Computed values

When LuScCl6 (space group R3) is calculated with HSE06, the computed energy band gap is 5.5 eV.

When LiB (space group P6_3/mmc) is calculated with SCAN, the computed energy band gap is 0.0 eV.